Computed values

ωB97M-V//ωB97X-D3(BJ) run on gaseous VMe4, name: tetramethylvanadium finished: V 3d character of the excess-electron orbital in the relaxed anion = 94 %, H 1s character of the excess-electron orbital in the relaxed anion = 4 %, root-mean-square orbital radius r_rms of the excess electron (relaxed anion) = 1.0 Å
ωB97M-V//ωB97X-D3(BJ) run on gaseous VO(OMe)2, name: dimethoxooxovanadium finished: V 3d character of the excess-electron orbital in the relaxed anion = 82 %, O 2p character of the excess-electron orbital in the relaxed anion = 15 %, root-mean-square orbital radius r_rms of the excess electron (relaxed anion) = 1.2 Å